Within HSE06 on r²SCAN geometries, Hf on an interstitial site at the Frank sessile partial dislocation of interstitial type in Si (space group Fd-3m) (Burgers vector 1/3⟨111⟩, line along ⟨110⟩, fault plane (111), core structure: 5/7 ring, with every atom fourfold, one defect per 15.4 Å of line) (remark: the same calculation in r2SCAN missed its lab check) is found to have an E_b to the dislocation (E_b > 0 attractive), E_F at midgap, q_core = 0, q_bulk = +1 of 1.85 eV, a defect–dislocation binding energy for q = +1, positive for attraction of 1.66 eV and a defect–dislocation binding energy for q = 0, positive for attraction of 2.23 eV.
Interstitial lithium at the 30° Shockley partial with an gallium core in GaAs (space group F-43m) (Burgers vector 1/6⟨112⟩, line along ⟨110⟩, glide plane (111), core structure: glide set, with its core atoms paired along the line, one defect per 16.0 Å of line) was studied in dielectric-dependent r²SCAN hybrid on r²SCAN geometries (remark: the same calculation in r2SCAN missed its lab check in Si; includes the potential of a charged line, which depends on the cell), where its defect–dislocation binding energy for q = +1, positive for attraction equals 0.71 eV.